Simulation summary

compound	space group	system	method	remark	result
reaction Rh(CH2CHCHCH2)(Cp)* → Rh(Cp)* + CH2CHCHCH2* on Rh(111)	-	-	harmonic transition-state theory on optB88-vdW//rev-vdW-DF2	the same calculation in rev-vdW-DF2 missed its lab check on barriers; an adsorbate's ring lies on the surface, and has nearly left its metal; DFT didn't follow the whole path	lg(k$_{fwd}$/s⁻¹) at 200 °C 7.2; lg(k$_{fwd}$/s⁻¹) at 300 °C 8.2; lg(k$_{fwd}$/s⁻¹) at 400 °C 8.9
zinc-blende cadmium(II) sulfide	-	$\mathrm{K_{Cd}}$	r2SCAN with HSE06 band edges	this method missed its lab check	most positive thermodynamically stable charge state 1 e; lower end of the stable charge-state range -1 e
reaction Si2H6* → 2 SiH3* on Si-terminated C54-TiSi2(111) precovered with 5.9 I per nm²	-	surface cell area 1.36 nm²	harmonic transition-state theory on RPBE//rev-vdW-DF2	the layer has a lower arrangement that the search missed; the saddle has no imaginary mode on a rigid slab; the surface itself rearranges; the layer rearranges into a higher form than its reference, and a lower one may exist	log10(s$_{r}$) at 300 °C, with s$_{r}$ the reactive sticking coefficient without blocking by the layer -26.5
beta-trisilicon tetranitride	P6$_{3}$/m	$\mathrm{Rh_{i}}$, charge -2, spin 1/2, about C3h symmetry, nucleus: N with 3 Si at 1.71 to 1.77 Å, 2.96 Å from the atom with the most spin, mean of 6 alike	r2SCAN on HSE06 geometries	this charge is never the stable one; in a test radical the isotropic part was over 25% off the all-electron value	a$_{iso}$(¹⁴N) 12.9 MHz; axial part b of the ¹⁴N hyperfine interaction (A∥ = a$_{iso}$ + 2b) 1.61 MHz